First-principles data

We ran HSE06-D3(BJ)//r2SCAN+rVV10 on the reaction Al* + F* + SiBr4(g) → AlBr* + SiFBr3(g) at a top Al atom (originally bonded to 5 F) on α-AlF3(01-12) (CN = 5 site) (in-plane supercell area: 1.92 nm2) (remark: not checked against measurements; a state may be metastable) and found that its reaction energy of the ligand's uptake is 0.55 eV. When perovskite SrTiO3:Ga,F (1 Ga_Ti + 1 F_O per 4 f.u.) (lowest-energy configuration found, zero stress, space group Pm) is calculated with r2SCAN+rVV10 (remark: not checked against measurements), the mean bond length of Sr is 2.731 Å, the shortest bond of Sr is 2.592 Å, the effective coordination number of Sr is 11.3, the largest displacement of Sr from its ideal site is 0.07 Å, the mean bond length of Ti is 1.939 Å and the shortest bond of Ti is 1.806 Å. When an isolated neutral Sc–Ru atom pair (most stable electronic state found within the spin-unrestricted approach) is calculated with scalar-relativistic r2SCAN, the net number of unpaired spins (1.2 Å apart) is 1, the net number of unpaired spins (1.3 Å apart) is 1, the net number of unpaired spins (1.4 Å apart) is 1, the net number of unpaired spins (1.5 Å apart) is 1, the net number of unpaired spins (1.6 Å apart) is 1 and the net number of unpaired spins (1.8 Å apart) is 1. We ran B2GP-PLYP-D3(BJ)//ωB97X-D3(BJ) on gaseous Rh(iPr-amd)⁺ (doublet, cation of: (N,N'-diisopropylacetamidinato)rhodium) and found that its electronic energy of the quartet relative to the doublet is 0.63 eV. When interstitial C next to interstitial C in 4H-SiC (space group P63mc) (4H polytype, charge +1, spin 1/2, about Cs symmetry, nucleus: Si with 4 C at 1.81 to 1.86 Å, 2.68 Å from the atom with the most spin) is calculated with r2SCAN on HSE06 geometries (remark: the isotropic part lacks core polarization), the isotropic ²⁹Si hyperfine coupling a is -51.8 MHz and the axial ²⁹Si hyperfine coupling b (A∥ = a + 2b) is -18.5 MHz. When a Hf atom (in C2H7HfO3; bonded to 3 O, and to 2 O of the surface) of the adsorbed product of the step O-Hf(OMe)3* + H2O → O-Hf(OH)(OMe)2* + MeOH (earlier: Hf(OMe)4 monomer binds at O-H and loses OMe as MeOH) on silanol-terminated SiO2 (α-cristobalite, (101) face) with 4.9 single ≡Si–OH sites per nm² (surface coverage 0.61 nm⁻²) is calculated with r2SCAN ΔSCF on r2SCAN+rVV10 geometries (remark: not checked against measurements; the product may have lower forms; less sure for a transition metal in a compound), the core-level Hf 4f7/2 binding-energy shift (relative to Hf bonded to 4 O in gaseous Hf(OMe)4) is 0.87 eV, the initial-state part of the Hf 4f7/2 shift (relative to Hf bonded to 4 O in gaseous Hf(OMe)4) is 1.47 eV and the final-state (screening) part of the Hf 4f7/2 shift (relative to Hf bonded to 4 O in gaseous Hf(OMe)4) is -0.60 eV. When HF on the mixed nickel/silicon-terminated NiSi (111) surface is calculated with detailed balance with unit sticking on optB88-vdW//rev-vdW-DF2 (remark: the same calculation in rev-vdW-DF2 missed its lab check on binding energies), the log10 of the desorption rate constant in s⁻¹ (200 °C) is 11.5, the log10 of the desorption rate constant in s⁻¹ (300 °C) is 11.8 and the log10 of the desorption rate constant in s⁻¹ (400 °C) is 12.0. When Ni(i) in orthorhombic Ni5Al3 (space group Cmmm) (in the setting with a < b) is calculated with r2SCAN + transition-state theory with r2SCAN vibrations (remark: this method missed its lab check on diffusion in compounds), the log10 of the defect's own diffusion coefficient in cm²/s at 300 °C (along b) is -6.1. When the gas-phase dissociative electron attachment e⁻ + Fe(allyl)2 → Fe(allyl) + allyl⁻ is calculated with r2SCAN-D4//ωB97X-D3(BJ) (remark: not checked against measurements; a ground state's spin is unsure), the thermochemical threshold energy at 0 K is 3.08 eV. We ran DFT (r2SCAN) on an N dangling bond (backed by two Ga and one Al) near the interface of SiO2 on the polar faces of Al0.25Ga0.75N (0.8 Å into the Al0.25Ga0.75N from interface 2, the N face, (000-1), of Al0.25Ga0.75N against SiO2, total charge 0, reaction: N• + H2 → N-H + H) (remark: one path at one site in one model; the start is hardly a minimum; the reactants have a lower arrangement; only H's modes are counted; not checked against measurements) and found that its zero-point correction to the forward barrier (with hydrogen) is -0.036 eV, its zero-point correction to the forward barrier (with deuterium) is -0.025 eV, its zero-point correction to the reverse barrier (with hydrogen) is -0.028 eV, its zero-point correction to the reverse barrier (with deuterium) is -0.020 eV, its zero-point correction to the reaction energy (with hydrogen) is -0.007 eV and its zero-point correction to the reaction energy (with deuterium) is -0.005 eV. When the gas-phase reaction Sc(iBu)3 → Sc(iBu)2 + iBu is calculated with PBE0-D3(BJ), the Sc-C distance to the leaving ligand in the reactant is 2.188 Å, the total Wiberg-Mayer bond order to the leaving ligand is 0.70, the relaxed force constant of the bond that breaks is 160 N/m, the Bader charge on the leaving ligand in the reactant is -0.61 e and the electronic dissociation energy to unrelaxed fragments is 334 kJ/mol. We ran RPBE ΔSCF on r2SCAN+rVV10 geometries on a Cl atom (bonded to Mo, and to Ir of the surface; Cl-Mo 2.42 Å, Cl-surface Ir 2.44 Å) of intact adsorbed MoO2Cl2 on clean Ir(111) surface (surface coverage 0.98 nm⁻²) (remark: not checked against measurements; partly dissociated, with a bond stretched by over 18%; at best metastable, as a reacted form is lower) and found that its core-level Cl 2p3/2 binding-energy shift (relative to Cl bonded to Mo in gaseous MoO2Cl2, after adding the adsorbate-free surface's work function) is -2.54 eV. We ran rev-vdW-DF2 on the reaction Si(CH3)2(OCH(CH2N(CH3)2)(CH3))* → dmap* + Si(CH3)2* on Cu(111) (dmap: 1-dimethylamino-2-propoxide) (remark: not checked against measurements) and found that its reaction energy (each species adsorbed separately) is 0.76 eV. We ran rev-vdW-DF2 on an adlayer of CH3CH(CH3)O on Si-terminated TiSi(210) (axes b < c < a) (0.97 nm² cell) (remark: the surface itself rearranges; at best metastable in rev-vdW-DF2; a forced packing, past saturation) and found that its work function (7.2 per nm²) is 2.88 eV and its mean Bader charge per adsorbate (7.2 per nm²) is -0.68 e. When an isolated neutral Mn–Te atom pair (zero of energy at infinitely separated atoms, lowest electronic state obtained) is calculated with scalar-relativistic r2SCAN (remark: not checked against measurements), the interaction energy (0.3 Å apart) is 8212.8 eV, the interaction energy (0.35 Å apart) is 5549.3 eV, the interaction energy (0.4 Å apart) is 3892.6 eV, the interaction energy (0.45 Å apart) is 2815.5 eV, the interaction energy (0.5 Å apart) is 2046.7 eV and the interaction energy (0.6 Å apart) is 1099.0 eV. When a single Mo adatom on TiN(111), with a full layer of O in the places of the next N (unreacted with the surface) is calculated with RPBE (remark: the same calculation in r2SCAN+rVV10 missed its lab check; an idealized termination), the binding energy against the free atom (positive if bound) is 2.51 eV.